formula & symmetry & system & functional & remark & defect formation energy [eV] \\
\hline
ScInO$_3$ & R$\bar{3}$, #148 & point defect V$_\text{Sc}^{0}$, vs. pure elements, 40 atoms/cell & r²SCAN & - & 14.24 \\
Li2TaNbO6 & R3 & neutral Ta vacancy, 40-atom cell, from the pure elements & AM05 & doubtful: it includes the strain energy of another functional's geometry & 17.10 \\
luzonite-type In$_3$GaAs$_4$ & P$\bar{4}$3m, #215 & point defect V$_\text{In}^{0}$, vs. pure elements, 32 atoms/cell & MACE-MPA-0 (machine-learned potential) & - & 1.87 \\
Fe$_3$Ni & Fm$\bar{3}$m, #225 & point defect V$_\text{Ni}^{0}$, Fe-rich limit, 32-atom supercell & PET-OMat-S (machine-learned potential) & - & 1.71 \\
zinc-blende cadmium selenide & F$\bar{4}$3m, #216 & point defect V$_\text{Se}^{0}$, Se-rich limit, 32-atom supercell & GGA-PBEsol & - & 2.86 \\
TiSnSe4 & P-3m1 & neutral Se vacancy (next to 3 Ti), 24-atom cell, from the pure elements & PBE+D3(BJ) & - & 2.56 \\
Ba2ScTaO6 & P4/mmm & neutral H interstitial, 30-atom cell, from the pure elements & GGA-PBE & - & 3.09 \\
KRb₂Au₃Sb₂ & R-3m & neutral vacant Rb site, 32-atom supercell, referenced to the pure elements & PBE+D3(BJ) & doubtful: it includes the strain energy of another functional's geometry & 2.60 \\
2H-tantalum disulfide & - & point defect H$_\text{i}^{0}$, Ta-rich limit, 24-atom supercell & PBE+D3(BJ) & - & -0.53 \\
HfZrN$_2$ & P$\bar{6}$m2, #187 & point defect N$_\text{i}^{0}$, vs. pure elements, 36 atoms/cell & GGA-PBE & doubtful: it includes the strain energy of another functional's geometry & 3.28 \\
α-Ti$_3$C$_2$Si & - & point defect V$_\text{Ti}^{0}$ (6-fold site), vs. pure elements, 48 atoms/cell & PET-OMat-S (machine-learned potential) & - & 7.18 \\
HfZrS$_3$Se & P3m1, #156 & point defect V$_\text{S}^{0}$ (site 1 of 3), vs. pure elements, 24 atoms/cell & r2SCAN+D3(BJ) & - & 4.73 \\